compound; method; remark; result
amorphous SiBSrOx (Si:B:Sr = 81:11:8); r2SCAN with HSE06's shift; a learned potential made the glass; "calculated Tauc optical gap 7.12 eV; index of refraction at 633 nm 1.489"
amorphous ZnMgSnOx (Zn:Mg:Sn = 52:24:24); r2SCAN+rVV10; a learned potential made the glass; "density (d) 5.550 g/cm³; elastic modulus (E) 122 GPa; average cation CN 4.88; mean bond length 2.026 Å; formation energy per atom (E_form) -1.93 eV atom⁻¹"
amorphous AlHfSrOx (Al:Hf:Sr = 78:12:10); r²SCAN; a learned potential made the glass; εs 9.33
amorphous Hf10Te90 oxide; r2SCAN with HSE06's shift; a learned potential made the glass; "calculated Tauc optical gap 3.57 eV; index of refraction at 633 nm 2.168"